Computed values

Compound	System	Functional	Remark	Result
cyclo[CH(O)CHCHCHCHCH]* → C6H6* + O* on Rh(211)	-	optB88-vdW//rev-vdW-DF2	not checked against measurements	ΔEr (each adsorbed species calculated separately) -1.14 eV
the reaction PF* → F* + P* on Ru(0001)	-	r²SCAN+rVV10//rev-vdW-DF2	not checked against measurements	ΔEr (each adsorbed species calculated separately) -0.04 eV
clean Mo(110)	reaction MoO2Cl2 → MoO2Cl* + Cl* at a full inhibitor layer of 2,2,6,6-tetramethyl-3,5-heptanedione (enol) (bound by Hthd → C11H19O2* + ½ H2; 1.3 per nm²), less one molecule per cell,, 1.54 nm² cell	r²SCAN+rVV10	not checked against measurements	reaction energy before product desorption, relative to the separated reactants -5.58 eV
breakdown of W(C2H4)Cl4 already adsorbed on tungsten (110) into WCl4* and C2H4*	-	optB88-vdW//rev-vdW-DF2	this method puts whole depositions too far uphill	ΔEr (each adsorbed species calculated separately) -0.44 eV
loss of one H atom from adsorbed CH4 to the Ir(211) surface, leaving CH3* and H*	-	optB88-vdW//rev-vdW-DF2	not checked against measurements	ΔEr (each adsorbed species calculated separately) -0.68 eV
amorphous SiO2 with 4.1 OH per nm²	reaction O-[C5H13O2Si]* + MoOCl4 → O-MoCl4(O[C5H13O2Si])* at a full inhibitor layer of trimethoxy(propyl)silane (bound by Si(nPr)(OMe)3 + H* → SiC5H13O2* + CH4O; 2.8 per nm²), less one molecule per cell,, 1.45 nm² cell	r²SCAN+rVV10	not checked against measurements; one patch of a glass that a learned potential made; the slab has a lower form	reaction energy before product desorption, relative to the separated reactants 0.01 eV
reaction NiCp2* + H* → Ni(Cp)* + CpH* on Ni/Si-terminated NiSi(111)	-	rev-vdW-DF2	this method puts whole depositions too far uphill	ΔEr (each adsorbed species calculated separately) -2.31 eV
the reaction CuCl* + Zn* → ZnCl* + Cu* on Cu(111)	-	RPBE//rev-vdW-DF2	this method puts whole depositions too far uphill	ΔEr (each adsorbed species calculated separately) -0.47 eV